Simulation summary

monoclinic HfO2(001) after amination to coverages of 3.8 nm⁻² bridging NH2 and 3.8 nm⁻² bridging OH, MoO2Cl2 adsorbed on a full inhibitor layer of aniline (bound by aniline + NH2* → C6H6N* + NH3; 3.8 per nm²), less one molecule per cell,, 1.06 nm² cell; ωB97M-V//r²SCAN+rVV10 (remark: not checked against measurements; the slab has a lower form); molecular adsorption energy (negative if bound) -1.74 eV
clean W(110), reaction LaCp3 → C15H14La* + H* (by C-H scission; LaCp3 = tris(cyclopentadienyl)lanthanum) at a full inhibitor layer of aniline (bound by aniline → C6H6N* + ½ H2; 2.7 per nm²), 1.48 nm² cell; rev-vdW-DF2//r²SCAN+rVV10 (remark: not checked against measurements; an unconfirmed saddle; the inhibitors move aside, over an unknown barrier); transition-state energy (relative to the separated reactants) 0.32 eV; activation barrier (from the adsorbed state) 1.31 eV; shift of the transition-state energy by the inhibitor (inhibited less uninhibited surface, each at its best site) 3.28 eV
amorphous SiO2 with 4.1 OH/nm², reaction O-H* + LaCp3 → O-La(C5H5)2* + CpH (LaCp3 = tris(cyclopentadienyl)lanthanum) at a full inhibitor layer of (dimethylamino)trimethylsilane (bound by SiMe3(NMe2) + H* → SiC3H9* + C2H7N; 2.8 per nm²), less one molecule per cell,, 1.45 nm² cell; ωB97M-V//r²SCAN+rVV10 (remark: not checked against measurements; one patch of a glass that a learned potential made; the slab has a lower form); transition-state energy (relative to the separated reactants) -0.32 eV; activation barrier (from the adsorbed state) 0.88 eV; shift of the transition-state energy by the inhibitor (inhibited less uninhibited surface, each at its best site) 0.48 eV; reaction energy (from the separated reactants to the adsorbed products) -0.92 eV; reaction energy (from the separated reactants to the separated products) -0.46 eV
clean Ru(0001), reaction [C3H5O]* + Ru(tmm)(CO)3 → [C3H5O]Ru(tmm)(CO)2* + CO (Ru(tmm)(CO)3 = tricarbonyl(trimethylenemethane)ruthenium) at a full inhibitor layer of acetone (bound by acetone → C3H5O* + ½ H2; 4.4 per nm²), 1.57 nm² cell, gas at 10 Pa; transition-state theory on optB88-vdW//r²SCAN+rVV10 (remark: not checked against measurements; from a constrained structure, not a true saddle; with estimated vibrations); log10 of the rate constant of the reaction from the adsorbed state in s⁻¹ (250 °C) -8.4
clean (100) surface of TiN, reaction [C6H5N]H* + Mn(iPr-amd)2 → [C6H5N]Mn(iPr-amd)* + HiPr-amd (Mn(iPr-amd)2 = bis(N,N'-diisopropylacetamidinato)manganese) at a full inhibitor layer of aniline (bound by aniline → C6H6N* + ½ H2; 4.5 per nm²), less one molecule per cell,, 1.78 nm² cell, gas at 10 Pa; transition-state theory on optB88-vdW//r²SCAN+rVV10 (remark: not checked against measurements; a higher saddle may lie on the way; an unconfirmed saddle; the separated products may be too high; with estimated vibrations); log10 of the net rate per site in s⁻¹, ignoring competing reactions (150 °C) -26.0; log10 of the net rate per site in s⁻¹, ignoring competing reactions (250 °C) -22.0; log10 of the net rate per site in s⁻¹, ignoring competing reactions (350 °C) -19.2
clean Cu(111), reaction Mo(PhEt)2 → Mo(PhEt)* + PhEt* (Mo(PhEt)2 = bis(ethylbenzene)molybdenum), 1.48 nm² cell, gas at 10 Pa; transition-state theory on rev-vdW-DF2//r²SCAN+rVV10 (remark: this method missed its lab check on sticking probabilities; a structure isn't fully relaxed; crowded by its periodic images; the adsorbed molecule is an ion; the path was followed in a higher electronic state; the saddle covers only part of the step); log10 of the forward rate per site in s⁻¹, ignoring the reverse reaction (250 °C) -3.1